First-principles data

## ScNi3 in Cmcm, (130) surface
DFT-r2SCAN results
surface energy: 2.07 J/m2

## Zn5Ga16Sn3SbAs23(001) slab in P1, #1
DFT-r2SCAN results
surface energy: 0.54 J/m2